Calculated properties

Task: estimate the HSE06 result for LiCdTeI in R3m.
Answer: calculated Eg 2.31 eV

Task: estimate the r²SCAN result for Cr₃RhP₄ in Pm.
Answer: formation energy per atom -0.58 eV atom⁻¹

Task: estimate the r²SCAN result for Ti4WMn5 in P4/mmm.
Answer: formation energy per atom -0.09 eV atom⁻¹

Task: estimate the r²SCAN+rVV10 result for In₂Te₃ in I4₁md.
Answer: electron density-of-states effective mass 1.0 mₑ, electron effective density of states (Nc) at 300 K 2.7e+19 cm⁻³, energy of the next conduction band above the lowest one 0.64 eV, effective mass of holes 0.73 mₑ, effective hole mass for density of states calculations 1.3 mₑ and Nv at 300 K 3.9e+19 cm⁻³
Experiment gives In2Te3 (F-43m) a hole mass of 1.23 m_e (300 K).